DFT results

[transition-state theory on r2SCAN+rVV10 (no better than guessing on published processes)] clean ruthenium (0001) versus OH-terminated amorphous HfO2 (6.7 OH/nm²), initial uptake of tetrakis(dimethylamido)hafnium after the inhibitor C6H6 (100 Pa; a layer with a one-molecule gap in each cell wherever it stays), precursor gas at 10 Pa (remark: this method missed its lab check on sticking probabilities; first steps on ideal surfaces, not a film's selectivity; one patch of a glass that a learned potential made; the limits are for a further step that takes 1 s or no time; this approach missed its lab check on selectivity; uptake on Ru(0001) is rough): lower limit of log10 of the uptake rate on Ru(0001) over that on HfO2 (150 °C) = -5.0, lower limit of log10 of the uptake rate on Ru(0001) over that on HfO2 (250 °C) = -6.1, upper limit of log10 of the uptake rate on Ru(0001) over that on HfO2 (150 °C) = -2.2, upper limit of log10 of the uptake rate on Ru(0001) over that on HfO2 (250 °C) = -3.8